First-principles data

At the DFT-HSE06 level, ScCuSe2 (P3m1) shows a calculated energy band gap of 1.64 eV.